Computed values

Calculations on a neutral Cu-site vacancy (site 1 of 2) in Pd₂Cu₃ (space group C2/m, No. 12) (30-atom simulation cell) with r2SCAN yield a mean outward shift of the defect site's first shell of neighbours of -0.019 Å and a largest shift of a host atom of 0.104 Å. Calculations on a neutral Hf-on-Pd antisite defect (site 1 of 4) in HfPd₉Sn₂ (space group P4/mmm, No. 123) (24-atom simulation cell) with r2SCAN yield a mean outward shift of the defect site's first shell of neighbours of 0.016 Å and a largest shift of a host atom of 0.036 Å. With r2SCAN, we obtain for a neutral Sb vacancy (site 2 of 2) in Ga3PSb2 (space group R3) (24-atom cell) a mean outward shift of the defect site's first shell of neighbours of -0.780 Å and a largest shift of a host atom of 2.565 Å. With r2SCAN, we obtain for a neutral In-on-Pd antisite defect in ZrPdIn₂ (space group P4/mmm, No. 123) (32-atom simulation cell) a mean outward shift of the defect site's first shell of neighbours of 0.116 Å and a largest shift of a host atom of 0.116 Å. With PBEsol, we obtain for a neutral La-on-Sc antisite defect (site 1 of 2) in LaLuSc₂Se₆ (space group P3m1, No. 156) (30-atom simulation cell) a mean outward shift of the defect site's first shell of neighbours of 0.160 Å and a largest shift of a host atom of 0.234 Å. Calculations on a neutral Nb-site vacancy in KBa₃Nb₄O₁₂ (space group P4/mmm, No. 123) (40-atom simulation cell) with r2SCAN yield a mean outward shift of the defect site's first shell of neighbours of 0.217 Å and a largest shift of a host atom of 0.292 Å. With r2SCAN, we obtain for a neutral Zn-site vacancy (6-fold site) in Sr₃Zn₈Ga₃ (space group P-1, No. 2) (28-atom simulation cell) a mean outward shift of the defect site's first shell of neighbours of 0.106 Å and a largest shift of a host atom of 0.225 Å. With r2SCAN, we obtain for a neutral Cu vacancy in Ba2CuF6 (space group Cmce) (36-atom cell) a mean outward shift of the defect site's first shell of neighbours of 0.284 Å and a largest shift of a host atom of 0.692 Å.